Computed values

additional F atom in a-W₃₆Si₁₄N₅₀, in one cell, at the highest saddle of the easiest endless path, with nearby atoms Si 1.76, W 2.05, N 2.25 Å away, without zero-point energy by PBEsol on rescaled r²SCAN geometries (remark: not checked against measurements; for H in metallic glasses such barriers are mostly above the measured ones; a learned potential made the glass) → activation energy for permeation per atom relative to F₂ gas -0.25 eV
an extra He atom in amorphous Ta4N5, in one cell, at the highest saddle of the easiest endless path, with nearby atoms N 1.88, N 1.88, N 1.90, Ta 1.98, Ta 2.44, Ta 2.48 Å away, without zero-point energy by PBEsol on rescaled r²SCAN geometries (remark: not checked against measurements; for H in metallic glasses such barriers are mostly above the measured ones; a learned potential made the glass) → solution energy plus diffusion barrier per atom, from He gas 3.38 eV, activation energy for diffusion 2.79 eV
an extra N atom in amorphous Ti35Al15N50, in one cell, at the highest saddle of the easiest endless path, with nearby atoms Al 1.87, Ti 1.91, Ti 1.91, Ti 2.19 Å away, without zero-point energy by PBEsol on rescaled r²SCAN geometries (remark: not checked against measurements; exchange with the host's own atoms wasn't searched, and may be easier; for H in metallic glasses such barriers are mostly above the measured ones; a learned potential made the glass) → activation energy for permeation per atom relative to N₂ gas 0.72 eV, activation energy for diffusion 3.13 eV
additional F atom in a-Ru₇₂B₂₈, ensemble average over cells, no zero-point contribution by RPBE on rescaled r²SCAN geometries (remark: not checked against measurements; for H in metallic glasses such barriers are mostly above the measured ones; a learned potential made the glass) → activation energy for permeation per atom relative to F₂ gas 1.87 eV
additional C atom in a-Ru₇₀Ta₃₀, in one cell, at the highest saddle of the easiest endless path, with nearby atoms Ru 1.98, Ru 1.98, Ru 2.04, Ru 2.09, Ta 2.21, Ta 2.55 Å away, without zero-point energy by RPBE on rescaled r²SCAN geometries (remark: not checked against measurements; for H in metallic glasses such barriers are mostly above the measured ones; a learned potential made the glass) → permeation activation energy per atom relative to diamond 0.87 eV, activation energy for diffusion 1.22 eV
additional N atom in a-Ru₃₇Ta₃₇N₂₆, in one cell, at the highest saddle of the easiest endless path, with nearby atoms Ru 1.90, Ru 1.90, Ru 2.13, Ta 2.15, Ta 2.46 Å away, without zero-point energy by RPBE on rescaled r²SCAN geometries (remark: not checked against measurements; exchange with the host's own atoms wasn't searched, and may be easier; for H in metallic glasses such barriers are mostly above the measured ones; a learned potential made the glass) → activation energy for permeation per atom relative to N₂ gas 1.26 eV, activation energy for diffusion 1.81 eV
additional C atom in a-Al₆₀Ti₄₀, ensemble average over cells, no zero-point contribution by RPBE on rescaled r²SCAN geometries (remark: not checked against measurements; for H in metallic glasses such barriers are mostly above the measured ones; a learned potential made the glass) → permeation activation energy per atom relative to diamond 0.82 eV, activation energy for diffusion 1.86 eV
additional B atom in a-TiN, ensemble average over cells, no zero-point contribution by RPBE on rescaled r²SCAN geometries (remark: not checked against measurements; an unconverged hop may be higher; for H in metallic glasses such barriers are mostly above the measured ones; a learned potential made the glass) → E_perm per atom vs. α-rhombohedral B 2.22 eV
additional S atom in a-TiN, in one cell, at the highest saddle of the easiest endless path, with nearby atoms Ti 2.22, Ti 2.25, Ti 2.32, Ti 2.39, Ti 2.47 Å away, without zero-point energy by RPBE on rescaled r²SCAN geometries (remark: not checked against measurements; an unconverged hop may be higher; for H in metallic glasses such barriers are mostly above the measured ones; a learned potential made the glass) → permeability activation energy EΦ per atom referenced to ³S₂(g) 1.88 eV
additional Cl atom in a-Ti₄₂C₁₇N₄₁, one cell, TS of the lowest-barrier percolation pathway, neighbors C–1.89 Å, Ti–2.39/2.48/2.63/2.98/3.04 Å, ZPE neglected by PBEsol on rescaled r²SCAN geometries (remark: not checked against measurements; the glass itself settled at a saddle, which makes this unsure; for H in metallic glasses such barriers are mostly above the measured ones; a learned potential made the glass) → activation energy for permeation per atom relative to Cl₂ gas 2.72 eV, activation energy for diffusion 4.20 eV